Computed values

r2SCAN run on trigonal ordered InP0.5As0.5 (P-3m1, No. 164), P-3m1 order with 12% unlike pairs finished: enthalpy of formation = -0.06 eV per atom
PET-OMat-S (machine-learned potential) run on orthorhombic Ag2CdGeSeTe3 (Aem2, No. 39), Cm order with 42% unlike pairs finished: enthalpy of formation = -0.21 eV per atom
HSE06 run on orthorhombic caesium cyanide (Pmmn, No. 59) finished: enthalpy of formation = -0.30 eV per atom [experiment: CsCN (Pm-3m): formation enthalpy = -121 kJ/mol (298.15 K)]
LDA run on BaCaGeS4 (P21/m) (remark: doubtful: it includes the strain energy of another functional's geometry) finished: enthalpy of formation = -1.61 eV per atom
RPA@r²SCAN run on hexagonal dinickel germanide (P-62m, No. 189) finished: enthalpy of formation = -0.26 eV per atom [experiment: Ni2Ge (Pnma): formation enthalpy = -26.3 kcal/mol, or -0.38 eV/atom (298 K)]
LDA run on cubic KHgF3 (Pm-3m, No. 221) finished: enthalpy of formation = -2.04 eV per atom
PBEsol+SOC run on WGaCl6 (F-43m) finished: enthalpy of formation = -0.83 eV per atom
RPA@r²SCAN run on orthorhombic RbTlF2 (Amm2, No. 38) finished: enthalpy of formation = -2.28 eV per atom
HSE06 run on Rb2MgH4 (I4/mmm) finished: enthalpy of formation = -0.26 eV per atom
rVV10 run on ZrSnSe2Te2 (P2/m) finished: enthalpy of formation = -0.61 eV per atom
PET-MAD-S 1.6 (machine-learned potential) run on stannite Cu2CdSiTe4 finished: enthalpy of formation = -0.24 eV per atom
MACE-MPA-0 (machine-learned potential) run on rhombohedral VHg (R-3m, No. 166) (remark: not the ground state) finished: enthalpy of formation = 0.51 eV per atom
PBEsol run on Ni3Co4 (I4/mmm) finished: enthalpy of formation = 0.13 eV per atom
r2SCAN run on orthorhombic Ni3Sn (Pmmn, No. 59) finished: enthalpy of formation = -0.14 eV per atom [experiment: Ni3Sn (LT, P63/mmc): formation enthalpy = -93.8 kJ/mol (298 K)]
LAK run on orthorhombic Ba4SrMgN2Bi2 (Cmmm, No. 65) (remark: doubtful: it includes the strain energy of another functional's geometry) finished: enthalpy of formation = -0.82 eV per atom
vdW-DF2 run on rhombohedral CdGaSbSe (R3m, No. 160) finished: enthalpy of formation = -0.40 eV per atom